- Cu adatom on I-covered Cu(111) (θ = 0.25 ML): transition-state theory on RPBE with r²SCAN+rVV10's prefactor (remark: not checked against measurements; the added element's arrangement is assumed; only a scale, as the barrier is under 3 kT) per-path rate constant for hopping in the lowest-barrier direction at 250 °C 1.4e+11 s⁻¹, per-path rate constant for hopping in the lowest-barrier direction at 400 °C 2.6e+11 s⁻¹
- adsorbed Cu monomer on Ru(0001) stretched biaxially by 3%: transition-state theory on RPBE with r²SCAN+rVV10's prefactor (remark: not checked against measurements; only a scale, as the barrier is under 3 kT) per-path rate constant for hopping in the lowest-barrier direction at 250 °C 1.7e+11 s⁻¹, per-path rate constant for hopping in the lowest-barrier direction at 400 °C 3.1e+11 s⁻¹